DFT results

transition-state theory on HSE06-D3(BJ)//r2SCAN+rVV10 run on non-crystalline SiO2 with 4.1 surface OH groups per square nanometer, SiCl4 adsorbed, 1.45 nm² cell (remark: not checked against measurements; one patch of a glass that a learned potential made; the reference surface relaxed to a lower form; the slab has a lower form) finished: activation energy of non-dissociative desorption at 250 °C (Arrhenius) = 0.64 eV, base-10 logarithm of the rate constant for desorption of the intact molecule in s⁻¹ at 150 °C = 8.1, base-10 logarithm of the rate constant for desorption of the intact molecule in s⁻¹ at 250 °C = 9.6, base-10 logarithm of the rate constant for desorption of the intact molecule in s⁻¹ at 350 °C = 10.6, base-10 logarithm of the rate constant for desorption of the intact molecule in s⁻¹ at 450 °C = 11.2
transition-state theory on r2SCAN+rVV10 run on NH2/NH-terminated amorphous Si3N4 (4.3 NH2/nm², 4.3 NH/nm²), dicarbonyl(cyclopentadienyl)(ethyl)ruthenium adsorbed on a full inhibitor layer of acetic acid (bound by AcOH + NH2* → C2H3O2* + NH3; 4.3 per nm²), less one molecule per cell,, 1.16 nm² cell (remark: not checked against measurements; one patch of a glass that a learned potential made; the slab has a lower form; with estimated vibrations) finished: activation energy of non-dissociative desorption at 250 °C (Arrhenius) = 0.75 eV, log10 of the frequency factor for molecular desorption in s⁻¹ at 250 °C = 17.9, base-10 logarithm of the rate constant for desorption of the intact molecule in s⁻¹ at 150 °C = 9.0, base-10 logarithm of the rate constant for desorption of the intact molecule in s⁻¹ at 250 °C = 10.7, base-10 logarithm of the rate constant for desorption of the intact molecule in s⁻¹ at 350 °C = 11.9